We ran PBEsol on ordered Ta1.5Nb1.5Pt (R32, rhombohedral) and found that its density of states within about 0.4 eV of the Fermi energy is 1.024 states/eV per atom.
We ran r2SCAN on a N substitutional on O (next to 1 Pd) in Sr2PdO4 (Pbam, orthorhombic) (1 in 16) and found that its M_tot per cell is 1 μB and its maximum local spin moment is 0.685 μB.